DD-r²SCAN predicts that a silicon–carbon divacancy in 4H-silicon carbide in #186 (on a hexagonal C lattice site and a quasi-cubic Si lattice site, total spin moment 0 μB in the -2 charge state and 1 μB in the -3 charge state) (remark: such values missed their lab check) has an emission linewidth at 0 K for hole capture by the -3 charge state of 0.36 eV.